Simulation summary

Formula, System, Method, Remark, Result
MoZrTaTe6, sheet, LDA (VWN), -, magnetic moment 0.00 μ_B/atom
Sb3GaSe4Te2, 2D sheet, RPBE+D3, doubtful, valence band maximum below the vacuum level 4.84 eV